Compound; Symmetry; Case; Theory; Remark; Result
PdMgY; #189; interstitial hydrogen; r²SCAN; -; "H binding energy (one added atom) 0.49 eV; relaxation volume Ω_rel of an interstitial hydrogen atom 2.6 Å3; total magnetic moment of the cell with one extra H atom relative to the pristine cell 0.00 μB"
Hf4CO; #14; interstitial hydrogen; r²SCAN; -; "H binding energy (one added atom) 0.61 eV; relaxation volume Ω_rel of an interstitial hydrogen atom 1.4 Å3; total magnetic moment of the cell with one extra H atom relative to the pristine cell 0.00 μB"
columbite-type MgV2O6; Pbcn; interstitial H; r²SCAN; -; "H binding energy (one added atom) 0.41 eV; relaxation volume Ω_rel of an interstitial hydrogen atom 3.9 Å3; total magnetic moment of the cell with one extra H atom relative to the pristine cell 1 μB"
Zn5Cu7; #2; interstitial hydrogen; r²SCAN; -; "H binding energy (one added atom) -0.60 eV; relaxation volume Ω_rel of an interstitial hydrogen atom 2.9 Å3; total magnetic moment of the cell with one extra H atom relative to the pristine cell 0.00 μB"
MgIn2SnAs4; I-42m; interstitial H; r²SCAN; -; "H binding energy (one added atom) -1.38 eV; relaxation volume Ω_rel of an interstitial hydrogen atom 8.9 Å3; total magnetic moment of the cell with one extra H atom relative to the pristine cell 0.00 μB"
RuSi2; #64; interstitial hydrogen; r²SCAN; may include the filling of a band; H binding energy (one added atom) -1.24 eV
ScCu4Sn; F-43m; interstitial H; r²SCAN; -; "H binding energy (one added atom) -0.36 eV; relaxation volume Ω_rel of an interstitial hydrogen atom 5.6 Å3; total magnetic moment of the cell with one extra H atom relative to the pristine cell 0.00 μB"
Fe7Mn; #139; interstitial hydrogen; r²SCAN; -; "H binding energy (one added atom) 0.04 eV; relaxation volume Ω_rel of an interstitial hydrogen atom 2.0 Å3; total magnetic moment of the cell with one extra H atom relative to the pristine cell -0.30 μB; drop in the cell's total magnetization with one H atom added 0.30 μB"
PdV6Ge; #200; interstitial hydrogen; r²SCAN; -; "H binding energy (one added atom) 0.24 eV; relaxation volume Ω_rel of an interstitial hydrogen atom 3.0 Å3; total magnetic moment of the cell with one extra H atom relative to the pristine cell 0.96 μB"
Hf3Ge2; P4/mbm; interstitial H; r²SCAN; -; "H binding energy (one added atom) 0.81 eV; relaxation volume Ω_rel of an interstitial hydrogen atom 0.5 Å3; total magnetic moment of the cell with one extra H atom relative to the pristine cell 0.00 μB"
YGe64; #215; interstitial hydrogen; r²SCAN; -; "H binding energy (one added atom) -0.12 eV; relaxation volume Ω_rel of an interstitial hydrogen atom 3.2 Å3; total magnetic moment of the cell with one extra H atom relative to the pristine cell 0.00 μB"
Cd4TeSe3; P-43m; interstitial H; r2SCAN+rVV10; may include the filling of a band; H binding energy (one added atom) -1.76 eV
AlGa6La2; #164; interstitial hydrogen; r²SCAN; -; "H binding energy (one added atom) -0.44 eV; relaxation volume Ω_rel of an interstitial hydrogen atom 4.9 Å3; total magnetic moment of the cell with one extra H atom relative to the pristine cell 0.00 μB"
V2Ca2O7; #2; interstitial hydrogen; r²SCAN; -; "H binding energy (one added atom) 0.24 eV; relaxation volume Ω_rel of an interstitial hydrogen atom 0.7 Å3; total magnetic moment of the cell with one extra H atom relative to the pristine cell 1 μB"
In3Rh4La2; #64; interstitial hydrogen; r²SCAN; -; "H binding energy (one added atom) 0.13 eV; relaxation volume Ω_rel of an interstitial hydrogen atom 3.3 Å3; total magnetic moment of the cell with one extra H atom relative to the pristine cell 0.00 μB"
LaPdSn; P-62m; interstitial H; r²SCAN; -; "H binding energy (one added atom) 0.34 eV; relaxation volume Ω_rel of an interstitial hydrogen atom 3.6 Å3; total magnetic moment of the cell with one extra H atom relative to the pristine cell 0.78 μB"
Ni2ZrSi3; #139; interstitial hydrogen; r²SCAN; in a cell of 24 atoms; "H binding energy (one added atom) -0.49 eV; relaxation volume Ω_rel of an interstitial hydrogen atom 2.2 Å3"
Tm2NiAs2; P63/mmc; interstitial H; r²SCAN; 4f moments left out; "H binding energy (one added atom) -0.03 eV; relaxation volume Ω_rel of an interstitial hydrogen atom 0.2 Å3; total magnetic moment of the cell with one extra H atom relative to the pristine cell 0.00 μB"
η-carbide Al2NiTi3C; -; interstitial hydrogen; r²SCAN; -; "H binding energy (one added atom) 0.68 eV; relaxation volume Ω_rel of an interstitial hydrogen atom -0.4 Å3; total magnetic moment of the cell with one extra H atom relative to the pristine cell 0.00 μB"
PaMg3N4; #13; interstitial hydrogen; r²SCAN; -; "H binding energy (one added atom) 0.93 eV; relaxation volume Ω_rel of an interstitial hydrogen atom 4.3 Å3; total magnetic moment of the cell with one extra H atom relative to the pristine cell -0.92 μB"
TaSiAs; #129; interstitial hydrogen; r²SCAN; -; "H binding energy (one added atom) -1.32 eV; relaxation volume Ω_rel of an interstitial hydrogen atom 7.2 Å3; total magnetic moment of the cell with one extra H atom relative to the pristine cell 0.00 μB"
orthorhombic Mo3In2O12; -; interstitial hydrogen; r²SCAN; -; "H binding energy (one added atom) -0.77 eV; relaxation volume Ω_rel of an interstitial hydrogen atom -41.0 Å3; total magnetic moment of the cell with one extra H atom relative to the pristine cell 1 μB"
Mn2BaP2; #139; interstitial hydrogen; r²SCAN; may include the filling of a band; H binding energy (one added atom) -0.97 eV
Pt7Sc3Si4; #12; interstitial hydrogen; r²SCAN; -; "H binding energy (one added atom) -0.30 eV; relaxation volume Ω_rel of an interstitial hydrogen atom 3.3 Å3; total magnetic moment of the cell with one extra H atom relative to the pristine cell 0.00 μB"